Simulation summary

Cl on O's site in amorphous In-Ga oxide (In:Ga = 1:1), at an O site originally bonded to Ga at 1.88 Å, Ga at 1.90 Å, In at 2.18 Å, Fermi level at the conduction band minimum, against ½Cl2 and ½O2 by HSE06 (relaxed in HSE06) (remark: a learned potential made the glass; not checked against measurements; one site in one model; may include the glass's own relaxation) → formation energy at charge +1 2.47 eV, formation energy at charge -1 3.96 eV